DFT results

| compound | symmetry | method | result |
|---|---|---|---|
| CrSnAsO6 | P42nm | r²SCAN+U | hole mass (in the ab plane) 12 m_e; hole mass (along c) 12 m_e |
| AuBa8Sb5 | I-4, tetragonal | r²SCAN+rVV10 | hole mass (in the ab plane) 1.1 m_e; hole mass (along c) 2.0 m_e |
| BaN4ZnZr2 | Cmcm, orthorhombic | r2SCAN meta-GGA | hole mass (along c) 1.2 m_e; hole mass (along a) 1.2 m_e; hole mass (along b) 2.9 m_e |
| BaCs2Nb2O7 | C2/m, monoclinic | r2SCAN meta-GGA | hole mass (along a) 2.2 m_e; hole mass (along b) 2.4 m_e |